Calculated properties

* InGaZnO4 (amorphous, low density, 5.53 g/cm³), O atom (of a hydroxyl; neighbours Zn at 2.19 Å (which has 4 O), In at 2.20 Å (5 O), In at 2.28 Å (6 O); H at 0.971 Å; 0.97 Å from the defect) at an O vacancy holding two H (charge +2; as one H on metal and a hydroxyl; the missing O was bonded to 1 In and 2 Ga; nearest metals Ga at 1.7 Å, In at 2.2 Å, Ga at 2.5 Å, Zn at 3.0 Å and Ga at 3.5 Å): HSE06 ΔSCF on r2SCAN geometries (remark: a learned potential made the glass; without the cell's charged background, about 0.2 eV higher per unit of positive charge) ΔBE(O 1s) relative to the O mean in the defect-free film 2.05 eV
* (2×2)-O_fcc/Ir(111) at θ_O = 0.25, O atom (bonded to N) of intact adsorbed NO, coverage 0.98 per nm²: PBEsol ΔSCF on r2SCAN+rVV10 geometries (remark: not checked against measurements) ΔEB(O 1s) relative to O bound to 2 H in H2O(g), with the adsorbate-free work function φ added to the Fermi-referenced EB -1.31 eV
* β-Ga2O3 (C2/m), Ca_Ga, charge -1, on the Ga site with 6 O at 1.94 to 2.07 Å, atom: O with 2 Ga at 1.79 Å and 1 Ca at 2.16 Å, 2.2 Å from the defect: PBEsol ΔSCF on r2SCAN geometries (remark: such values missed their lab check) O 1s core-level shift relative to the same site in the perfect crystal -1.02 eV, O 1s BE shift referenced to the mean over O sites in the pristine host -0.91 eV
* HfZrO4 (Pc), polar orthorhombic phase, Hf and Zr in alternate (001) planes, atom: O with 2 Hf at 2.04 to 2.13 Å and 1 Zr at 2.17 Å: r2SCAN ΔSCF (remark: such values missed their lab check) O 1s BE shift referenced to the mean over O sites in the pristine host -0.22 eV
* La-doped HfO2/SiO2 gate stack on Si(001), O atom (bonded to 2 Si at 1.65 to 1.68 Å with an angle of 131°; 3.2 Å from the defect's centre; 1.4 Å into the amorphous SiO2 from the Si/SiO2 interface at the channel's upper face) at a Si dangling bond (backed by three Si) (charge 0; spin moment 1 μB; 0.7 Å into the Si from the Si/SiO2 interface at the channel's upper face) in a stack: r2SCAN ΔSCF on HSE06 geometries (remark: atoms' shifts narrowly missed their lab check; one small model of the interface; the mean of any spin-split line) O 1s BE shift vs. the same atom without the defect -0.05 eV
* a-HfO2 between two Ti3AlC(001) contacts, O atom (bonded to 2 Hf at 2.00 to 2.05 Å and 1 Ti at 2.02 Å; 2.0 Å into the amorphous HfO2 from the electrode's outer plane) in a stack: LAK ΔSCF on r2SCAN geometries (remark: atoms' shifts narrowly missed their lab check; one small model of the interface; the stack's own moments are left out; the shift's zero is unsure by a few tenths of an eV) O 1s XPS chemical shift referenced to the average binding energy of amorphous HfO2 sites 3 to 5.5 Å from the metal -0.60 eV
* amorphous In-Ga-Zn oxide (In:Ga:Zn = 1:1:2), O atom (of a hydroxyl; neighbours Zn at 1.93 Å (which has 4 O), Ga at 1.99 Å (5 O); H at 0.991 Å; 0.99 Å from the defect) at interstitial H (charge -1; as a hydroxyl; nearest metals Zn at 2.3 Å, Zn at 2.3 Å, Ga at 2.5 Å, Ga at 2.8 Å and In at 3.0 Å): HSE06 ΔSCF on r2SCAN geometries (remark: a learned potential made the glass; metals trap two of the electrons, and in HSE06 such forms are almost never as stable as charge +1; without the cell's charged background, about 0.2 eV higher per unit of positive charge) ΔBE(O 1s) relative to the O mean in the defect-free film 0.43 eV
* Al2O3 on (0001)-oriented Al0.25Ga0.75N, O atom (bonded to 2 Al at 1.69 to 1.74 Å with an angle of 130°; 3.0 Å from the defect's centre; 1.2 Å into the amorphous Al2O3 from the interface at the N face (000-1) of Al0.25Ga0.75N) at an O vacancy (charge +2; 3.9 Å into the amorphous Al2O3 from the interface at the N face (000-1) of Al0.25Ga0.75N) in a stack: r2SCAN ΔSCF on HSE06 geometries (remark: atoms' shifts narrowly missed their lab check; one small model of the interface; the glass has partly ordered; includes a wider rearrangement of the stack; atoms move off their sites) ΔBE(O 1s) vs. the interior mean of defect-free amorphous Al2O3 -0.72 eV
* surface-hydroxylated m-HfO2(-111) (2.3 OH_t and 2.3 OH_br per nm²), O atom (in C8H11O2Si; bonded to C and Si, and to Hf of the surface; one of 2 alike) of the adsorbed product of the step O-H* + SiPh(OMe)3 → O-SiPh(OMe)2* + MeOH, coverage 0.76 per nm²: r2SCAN ΔSCF on r2SCAN+rVV10 geometries (remark: not checked against measurements; the product may have lower forms) core-level O 1s binding-energy shift (relative to O bonded to C and Si in gaseous SiPh(OMe)3) -0.70 eV, initial-state part of the O 1s shift (relative to O bonded to C and Si in gaseous SiPh(OMe)3) 0.96 eV, final-state (screening) part of the O 1s shift (relative to O bonded to C and Si in gaseous SiPh(OMe)3) -1.66 eV
* non-crystalline In-Zn oxide of metal composition In:Zn = 1:1, O atom (of a hydroxyl; neighbours In at 2.14 Å (which has 6 O), In at 2.19 Å (6 O), In at 2.39 Å (6 O); H at 0.989 Å; 0.99 Å from the defect) at an O vacancy holding two H (charge +2; as one H on metal and a hydroxyl; the missing O was bonded to 4 In; nearest metals In at 2.0 Å, In at 2.1 Å, In at 2.4 Å, In at 2.6 Å and In at 3.5 Å): r2SCAN ΔSCF (remark: a learned potential made the glass; without the cell's charged background, about 0.2 eV higher per unit of positive charge) ΔBE(O 1s) relative to the O mean in the defect-free film 1.33 eV
* α-quartz SiO2 (P3221), C on O's site next to interstitial Na, charge -1, atom: O with 1 Si at 1.55 Å and 1 Na at 2.17 Å, 1.8 Å from the defect: r2SCAN ΔSCF (remark: such values missed their lab check) O 1s core-level shift (CLS) referenced to the ideal bulk crystal -4.33 eV, initial-state term of ΔEB(O 1s) (defective minus perfect crystal) -3.89 eV, core-hole screening component of the oxygen 1s XPS chemical shift vs. the defect-free crystal -0.44 eV
* HfO2 on In-terminated InAs(001), O atom (bonded to 1 Hf at 1.93 Å and 1 In at 2.02 Å with an angle of 128°; at the interface) in a stack: PBEsol ΔSCF on HSE06 geometries (remark: atoms' shifts narrowly missed their lab check; one small model of the interface) O 1s core-electron binding energy shift (ΔCEBE), with the a-HfO2 interior average set to zero -1.36 eV, initial-state contribution to the O 1s core-level shift relative to the mean line inside the amorphous HfO2 -0.71 eV, final-state screening component of the O 1s XPS shift from the mean line in the bulk-like region of the amorphous HfO2 -0.65 eV